DFT results

| Crystal | Space group | System | Functional | Density of states within about 0.2 eV of the Fermi level [states/eV per atom] |
|---|---|---|---|---|
| ordered Mg₀.₈Zn₀.₂Y(101) surface | P4/mmm | 10.8 Å thick film | HSE06 | 0.832 |
| Sn₂CuPdLa(010) surface | P2₁/m | 8.9 Å thick film | r2SCAN | 0.596 |